Compound & System & Theory & Remark & Result \\
\hline
PH$_3$ adsorption complex on OH-covered amorphous SiO$_2$, with 4.1 OH groups/nm² & coverage 0.69 per nm², intact & r²SCAN+rVV10 & one small patch, and a learned potential made the glass; the surface is metastable, as it has a lower form & net Bader charge on the adsorbate 0.07 e; vacuum level shift on adsorption -0.03 eV \\
cyclo[C(C(C)(CH))CCC(CH3)(O)CHCH] adsorbed on Ru(10-11) & - & rev-vdW-DF2 & - & net Bader charge on the adsorbate -2.02 e; work function change on adsorption (one adsorbate per 1.59 nm²) -0.50 eV; highest harmonic wavenumber of the adsorbate 3067 cm-1 \\
MoOCp adsorbed on Mo(321) & - & rev-vdW-DF2 & - & net Bader charge on the adsorbate -1.84 e; work function change on adsorption (one adsorbate per 1.11 nm²) -0.40 eV; highest harmonic wavenumber of the adsorbate 3037 cm-1 \\
TaHCp2 adsorbed on N-terminated ε-TaN(10-11) & - & rev-vdW-DF2 & a pose with a barely broken bond is lower; some starts fell apart, so it may be short-lived & net Bader charge on the adsorbate -0.58 e; work function change on adsorption (one adsorbate per 1.96 nm²) -0.51 eV; highest harmonic wavenumber of the adsorbate 3158 cm-1 \\
Ti(OMe)4 adsorbed on Si(111), with one H on each top Si atom & coverage 0.87 per nm², intact & r²SCAN+rVV10 & - & net Bader charge on the adsorbate -0.03 e; vacuum level shift on adsorption -0.47 eV \\
H$_2$ on (111)-oriented iridium with a preadsorbed MeCp density of 2.5 × 10¹⁴ cm⁻² & 1.61 nm² cell & rev-vdW-DF2 & - & net Bader charge on the adsorbate 0.00 e; work function change on adsorption -0.01 eV; highest harmonic wavenumber of the adsorbate 4278 cm-1 \\
C$_2$H$_4$ adsorption on TiN(111) carrying a complete O overlayer in the positions of the next N plane & coverage 1.08 per nm², intact & r²SCAN+rVV10 & an idealized termination & net Bader charge on the adsorbate 0.02 e; work function change on adsorption -0.05 eV \\
NH$_2$ adsorbed on Cl-precovered Rh(111) with 6.0 Cl atoms per nm² & 1.01 nm² cell & rev-vdW-DF2 & - & net Bader charge on the adsorbate -0.19 e; work function change on adsorption -0.13 eV; highest harmonic wavenumber of the adsorbate 3417 cm-1 \\
SiMe3Cl adsorbed on amorphous Al2O3 with 7.2 OH per nm² & coverage 0.90 per nm², intact & r²SCAN+rVV10 & one small patch, and a learned potential made the glass; the surface is metastable, as it has a lower form; at best metastable, as a reacted form is lower in r2SCAN+rVV10 & net Bader charge on the adsorbate 0.01 e; vacuum level shift on adsorption -0.10 eV \\
MeSH adsorbed on bare Cu(111) & coverage 1.14 per nm², intact & r²SCAN+rVV10 & - & net Bader charge on the adsorbate 0.09 e; work function change on adsorption -0.98 eV \\
I adatom on Si-terminated tetragonal MoSi$_2$(112) at an initial O coverage of 12.1 nm⁻² & 1.24 nm² cell & rev-vdW-DF2 & the surface itself rearranges; the layer has a lower arrangement that the search missed; may include a further rebuilding of the surface & net Bader charge on the adsorbate -0.44 e; work function change on adsorption 0.12 eV; highest harmonic wavenumber of the adsorbate 140 cm-1 \\
N2 adsorbed on bare Ge(100), with buckled dimers (p(2×2)) & coverage 0.78 per nm², intact & r²SCAN+rVV10 & - & net Bader charge on the adsorbate -0.02 e; vacuum level shift on adsorption -0.07 eV \\